Computed values

r2SCAN molecular dynamics run on bare (100) face of W, one impact of a neutral 15 eV He atom, normal impact, in-plane distance from the aim point 1.87 Å for outermost-layer W and 0.60 Å for W at depth 1.5 Å, sample at 0 K, depths referenced to the topmost host atom, negative outward (remark: one trajectory, not a mean) finished: ΔE_pot at 15.4 fs = 11.39 eV, ΔE_pot at 18 fs = 6.54 eV, ΔE_pot at 24.5 fs = 6.59 eV, ΔE_pot at 30.6 fs = 2.84 eV, ΔE_pot at 38.5 fs = 0.60 eV, ΔE_pot at 43.5 fs = 0.50 eV
r2SCAN molecular dynamics run on H-passivated Si(111) (one H per top-layer Si), recoil ejection of SiH from the surface, individual trajectory after a 8.74 eV surface-normal kick toward the vacuum on SiH as a whole, linked to the slab by 3 Si–Si bonds, its Si located 1.50 Å below the uppermost atom, 1.15 nm² cell at 0 K finished: ΔE_pot at 7.2 fs = 1.02 eV, ΔE_pot at 15.06 fs = 3.25 eV, ΔE_pot at 25.26 fs = 5.52 eV, ΔE_pot at 37.77 fs = 6.70 eV, ΔE_pot at 56.36 fs = 7.09 eV, ΔE_pot at 79.9 fs = 7.63 eV